Simulation summary

crystal  space group  system  method  result  measured
SnGeS2  Cm  -  LDA  density 5.072 g/cm³; mean distance to the nearest neighbour 2.621 Å; lattice constant a 6.776 Å; lattice constant b 3.871 Å; lattice constant c 6.752 Å; β of the conventional cell 109.2 °  -
Co2SiO4  Fd-3m  uniaxial [001] strain of +1%  GGA-PBE  density 5.120 g/cm³; mean distance to the nearest neighbour 1.787 Å; shortest distance from Co to its first shell of neighbours 2.095 Å; longest distance from Co to its first shell of neighbours 2.121 Å; mean transverse strain -0.311 %  unstrained Co2SiO4 (spinel, Fd-3m): density = 5.174 g/cm³ (from X-ray cell)
Mg3Hg3Zn2S8  C2/m  -  r²SCAN  density 5.330 g/cm³; mean distance to the nearest neighbour 2.402 Å; lattice constant a 27.20 Å; lattice constant b 3.700 Å; lattice constant c 6.579 Å; β of the conventional cell 92.16 °  -
VWO5  I4mm  -  GGA-PBEsol  density 4.526 g/cm³; mean distance to the nearest neighbour 1.813 Å; lattice constant a 5.088 Å; lattice constant c 8.923 Å; mean distance from the V site to its 5 nearest neighbours 1.817 Å  -